DFT results

formula, symmetry, theory, remark, cell volume per atom [Å³/atom]
V2Se3, P-1, DFT (PBEsol), not the ground state, 17.6
LaPd4Sn6, I-42m, r²SCAN+D3(BJ), -, 22.3
Cd3Zn2Se3Te2, Cm, PET-OMat-S (machine-learned potential), -, 29.7
W2AlInO8, P-3m1, PET-OMat-S (machine-learned potential), -, 18.1
MnNi4, C2/m, vdW-DF2, doubtful, 11.8
AgGa4Al3, C2/m, DFT (r2SCAN), -, 17.5
2H-YCuO2, P63/mmc, DFT (PBEsol), -, 15.0
La5Ga2, Ibam, DFT (PBEsol), -, 28.6
SrEuCa12, R-3, MACE-MPA-0 (machine-learned potential), -, 42.9
LiTlHgTe2, C2/m, DFT (r2SCAN), -, 31.6
La2FeRhSi4, Pm, MACE-MPA-0 (machine-learned potential), -, 18.6
Co2Cu5, Immm, PET-OMat-S (machine-learned potential), -, 11.5